{"compound": "Rh3In4", "space_group": "R-3m", "system": "(0001) face, film thickness 7.2 Å", "method": "DFT-r2SCAN", "computed electronic band gap [eV]": 0.00}
{"compound": "In2SnO5", "space_group": "Cmcm", "method": "DFT-r2SCAN", "computed electronic band gap [eV]": 1.99}